Simulation summary

[r2SCAN shifted to the HSE06 gap] BaAgPuO5 (C2/c): index of refraction at 22° to the a-axis for a wavelength of 589 nm = 2.39, refractive index (589 nm, 48° from c) = 2.72, refractive index along the b axis at 589 nm = 2.76
[r2SCAN shifted to the HSE06 gap + SOC] PbRbBr2Cl (I4/mcm): refractive index at 589 nm (E ⊥ c) = 2.26, index of refraction along c at a wavelength of 589 nm = 2.16
[r2SCAN+U shifted to the HSE06 gap] AuMnAgO4 (Imma): a-axis refractive index at 589 nm = 3.77, refractive index along the b axis at 589 nm = 3.26, index of refraction along c at a wavelength of 589 nm = 3.73
[r2SCAN+rVV10 shifted to the HSE06 gap] C6H5BF2O2 (P2_1/c): refractive index at 589 nm nearly parallel to a* = 1.58, refractive index along the b axis at 589 nm = 1.75, refractive index (589 nm, 9° from c) = 1.87
[r2SCAN+rVV10 shifted to the HSE06 gap] CaSHBr (P6_3mc): refractive index at 589 nm (E ⊥ c) = 1.84, index of refraction along c at a wavelength of 589 nm = 1.82
[r2SCAN shifted to the HSE06 gap] Ta2O9Te2 (P2_1/c): refractive index at 589 nm normal to the bc plane = 2.10, refractive index along the b axis at 589 nm = 2.10, index of refraction along c at a wavelength of 589 nm = 2.12
[r2SCAN+rVV10 shifted to the HSE06 gap] YSe2 (Immm): a-axis refractive index at 589 nm = 2.90, refractive index along the b axis at 589 nm = 3.08, index of refraction along c at a wavelength of 589 nm = 2.79
[r2SCAN shifted to the HSE06 gap] YCe2Li3Se6 (C2/m): index of refraction at 589 nm for light polarized perpendicular to the ab-plane = 2.26, a-axis refractive index at 589 nm = 2.35, refractive index along the b axis at 589 nm = 2.35